Ti2VAu (space group P42/mmc), W-on-Ti substitution, 1/16 substitution by DFT-r2SCAN => unit-cell parameter a 5.005 Å, cell parameter along the c axis 4.978 Å, mean dopant-site bond length (CN = 14) 2.892 Å, change in cell volume per atom -0.060 %
Hf2V3Pt (space group R-3m), neutral Pt vacancy, 24-atom cell, from the pure elements by PET-MAD-S 1.6 (machine-learned potential) => formation energy 4.63 eV
In5Al(010) (space group Cmmm), d_slab = 13.2 Å by DFT-r2SCAN => average distance from each atom to its closest neighbor 3.070 Å, film thickness (nucleus to nucleus) 11.16 Å, minimum atomic pair distance r_min 3.005 Å
Ag2ZnSiO4 (space group Pc), Na substituting for Ag (site 2 of 2), 1 in 8 by DFT-HSE06 => unit-cell parameter a 5.438 Å, unit cell dimension b 5.540 Å, cell parameter along the c axis 8.806 Å, mean dopant-site bond length (CN = 4) 2.358 Å, change in cell volume per atom -0.406 %